Computed values

Ca₂Cu₃AgAs₄ [P-4m2] | r2SCAN | D(E_F): 0.31 per eV per atom
Cs₃LiTh₃Te₈ [R-3m] | r2SCAN+rVV10 | Li NQCC (absolute value): 0.010 MHz | max. NQR freq. (Li): 0.005 MHz | principal component of the electric field gradient at the thorium site: 16.1 ×10²¹ V/m² | EFG asymmetry (Th): 0.07 | Th NQCC (absolute value): 1207 MHz | max. NQR freq. (Th): 362 MHz
C₁₄H₈Mn₂MoN₁₂ [P-1] | HSE06 | calculated smallest valence-to-conduction band separation at the same k-point: 3.42 eV
Fe5NiSi2 [P-4m2] | r2SCAN | magnetic moment at the Ni site: 0.50 μB | magnetic moment at the Si site: -0.06 μB
LaPd12Bi3 [P4/mmm] | r2SCAN | average interband contribution to Im(ε) in the 800–2500 nm range: 40
SrMnN₂ [P2₁/c] | r2SCAN | shear modulus G: 27.6 GPa | elastic modulus (E): 75.2 GPa | Poisson ratio (ν): 0.36 | crystallographic density D_x: 4.91 g cm⁻³ | modulus of hydrostatic compression: 89.6 GPa | Ranganathan–Ostoja-Starzewski anisotropy index: 1.7
Ba₂AgZn₂Al [Ibam] | r2SCAN | 400–700 nm absorption cross section per volume of a sphere in water in the small-particle limit: 25 μm²/μm³ | 700–1350 nm absorption cross section per volume of a sphere in water in the small-particle limit: 5.2 μm²/μm³
ZrCo₅Si₃ [P6₃/m] | r2SCAN | zirconium 4d occupation number per atom: 3.1 | Zr 4d-band center vs. E_F (occupied states): -2.76 eV | cobalt 3d occupation number per atom: 8.0 | Co 3d-band center vs. E_F (occupied states): -2.06 eV | silicon 3p occupation number per atom: 3.0 | Si 3p-band center vs. E_F (occupied states): -4.21 eV
NaCe₃S₆ [Cmc2₁] | r2SCAN | principal component of the electric field gradient at the sodium site: 0.85 ×10²¹ V/m² | EFG asymmetry (Na): 0.82 | Na NQCC (absolute value): 2.14 MHz | max. NQR freq. (Na): 1.19 MHz
Cr₄OF₁₁ [P1] | r2SCAN+U | net magnetization: 0.70 T
C4H4Mn3O10P2 [P-1] | r2SCAN+U+rVV10 | shear modulus G: 22.0 GPa | elastic modulus (E): 57.7 GPa | Poisson ratio (ν): 0.31 | crystallographic density D_x: 2.97 g cm⁻³ | modulus of hydrostatic compression: 43.0 GPa | Ranganathan–Ostoja-Starzewski anisotropy index: 2.4
ScZrZn₆ [Amm2] | r2SCAN | mean Bader effective charge Q_B of Sc: 1.48 e | mean Bader effective charge Q_B of Zr: 1.36 e | mean Bader effective charge Q_B of Zn: -0.47 e
TaTe₅ [Cmcm] | r2SCAN+rVV10 | interband contribution to ε_2 at 0.5 eV: 50 | interband contribution to ε_2 at 0.75 eV: 27 | interband contribution to ε_2 at 1 eV: 24 | interband contribution to ε_2 at 1.25 eV: 15 | interband contribution to ε_2 at 1.5 eV: 10 | interband contribution to ε_2 at 2 eV: 9.8
FeNi₄ [I4/m] | r2SCAN | lightness (L*): 85 | CIELAB a*: -1 | b* (CIELAB color): -1 | colour coordinate C* (CIELAB): 1
AgNi₂TeO₆ [P1] | r2SCAN+U | stiffness matrix element C24: 17.3 GPa | stiffness matrix element C25: 1.4 GPa | stiffness matrix element C26: -3.4 GPa | stiffness matrix element C34: 17.7 GPa | stiffness matrix element C35: -9.2 GPa | stiffness matrix element C36: 2.5 GPa
Sc₂Nb₄In₃C₃ [C2/c] | r2SCAN | (ρλ)_max (worst transport axis): 42.0 ×10⁻¹⁶ Ω m²